* Cl6GeRbSc (P312): mTASK calculated widest gap near the Fermi level 4.253 eV, calculated gap between filled and empty levels 4.253 eV
* MgPbSn2Te4 (P2/m), neutral vacant Te site (next to 1 Mg, 2 Pb and 3 Sn), 32-atom cell: evGW@r2SCAN calculated widest gap near the Fermi level 0.298 eV, calculated gap between filled and empty levels 0.298 eV
* beta-Ge3N4 (P6_3/m), N-site P (site 2 of 2), 1 in 24: LDA (remark: doubtful) calculated widest gap near the Fermi level 0.861 eV
* MgNiO3 (R-3), neutral O interstitial, 40-atom cell: PBEsol calculated widest gap near the Fermi level 1.039 eV, calculated gap between filled and empty levels 1.039 eV